DFT results

Q: What does PBEsol give for α-zirconium (under uniaxial strain of +2.4% in the [11-20] direction)?
A: The average Poisson strain is -0.907 %.

Task: estimate the PBEsol result for stishovite (SiO2) (P42/mnm) (-2.4% uniaxial strain along [110]).
Answer: average Poisson strain 0.272 %

Q: What does PBEsol give for hexagonal molybdenum monophosphide (P-6m2) (under uniaxial strain of +1.5% in the [1-100] direction)?
A: The average Poisson strain is -0.362 %.

Q: What does PBEsol give for InGaN2 (R3m) (+0.5% uniaxial strain along [0001])?
A: The average Poisson strain is -0.119 %.

Task: estimate the PBEsol result for AlB2-type MgB2 (P6/mmm) (-1.6% uniaxial strain along [0001]).
Answer: average Poisson strain 0.088 %

Q: What does PBEsol give for δ-Al₃Ni₂ (under uniaxial strain of +1% in the [0001] direction)?
A: The average Poisson strain is -0.177 %.

Q: What does r²SCAN give for CaC2-type strontium acetylide (under uniaxial strain of +2% in the [110] direction)?
A: The average Poisson strain is -0.240 %.

Task: estimate the PBEsol result for trigonal MgBe₂N₂ (P-3m1) (under uniaxial strain of -1% in the [0001] direction).
Answer: average Poisson strain 0.140 %

Q: What does PBEsol give for GaAlN2 (P4/mmm) (+0.75% uniaxial strain along [110])?
A: The average Poisson strain is -0.208 %.

Task: estimate the PBEsol result for anti-La2O3-type Mg₃Sb₂ (under uniaxial strain of -1.5% in the [11-20] direction).
Answer: average Poisson strain 0.489 %

Task: estimate the PBEsol result for A-type lanthanum sesquioxide (under uniaxial strain of -2.4% in the [0001] direction).
Answer: average Poisson strain 0.624 %

Task: estimate the PBEsol result for trigonal lithium zirconium nitride (P-3m1) (under uniaxial strain of +2% in the [11-20] direction).
Answer: average Poisson strain -0.388 %

Task: estimate the PBEsol result for B2AsSb (R3m) (-0.75% uniaxial strain along [0001]).
Answer: average Poisson strain 0.097 %

Task: estimate the PBEsol result for CuAu-ordered Ga₀.₅Al₀.₅As (P-4m2) (under uniaxial strain of +0.8% in the [001] direction).
Answer: average Poisson strain -0.254 %

Task: estimate the PBEsol result for hcp Sc (P63/mmc) (-3% uniaxial strain along [0001]).
Answer: average Poisson strain 0.610 %

Q: What does PBEsol give for tetragonal In₂AlN₃ (I-4m2) (under uniaxial strain of +1.2% in the [001] direction)?
A: The average Poisson strain is -0.460 %.

Q: What does PBEsol give for Ti2CSn MAX phase (P63/mmc) (-2% uniaxial strain along [0001])?
A: The average Poisson strain is 0.449 %.

Task: estimate the PBEsol result for tetragonal GaAl₂P₃ (I-4m2) (under uniaxial strain of +0.8% in the [001] direction).
Answer: average Poisson strain -0.262 %

Q: What does PBEsol give for trigonal ScAl₂N₃ (P3m1) (under uniaxial strain of +3% in the [0001] direction)?
A: The average Poisson strain is -0.575 %.

Task: estimate the PBEsol result for wurtzite BP (P63mc) (+1% uniaxial strain along [0001]).
Answer: average Poisson strain -0.057 %

Q: What does PBEsol give for shandite-type Ni3Sn2S2 (R-3m) (+2.4% uniaxial strain along [0001])?
A: The average Poisson strain is -0.765 %.

Task: estimate the PBEsol result for rhombohedral ordered Mg₀.₅Zn₀.₅Se (R-3m) (under uniaxial strain of -1.2% in the [0001] direction).
Answer: average Poisson strain 0.276 %

Task: estimate the PBEsol result for β-Li3N (P63/mmc) (-1.5% uniaxial strain along [1-100]).
Answer: average Poisson strain 0.323 %

Q: What does PBEsol give for hexagonal LaCu₂ (P6/mmm) (under uniaxial strain of +0.8% in the [0001] direction)?
A: The average Poisson strain is -0.210 %.